Computed values

## LiSc2BiO6 (space group R3), neutral Bi vacancy, 40-atom cell
hybrid DFT (HSE06) results
mean outward shift of the defect site's first shell of neighbours: 0.232 Å
largest shift of a host atom: 0.374 Å

## CoPt2O6 (space group P-31m)
DFT (r2SCAN) results
lattice constant a: 5.125 Å
lattice constant c: 4.145 Å
density: 9.602 g/cm³
mean distance to the nearest neighbour: 1.993 Å
shortest distance between two atoms: 1.989 Å

## NpBr3 (space group P63/m)
hybrid DFT (HSE06) results
largest spin moment on one atom: 3.815 μB

## TaNb2W3 (space group P4/mmm), (110) face, 4.5 Å film
DFT-PBEsol results
density of states within about 0.2 eV of the Fermi level: 1.258 states/eV per atom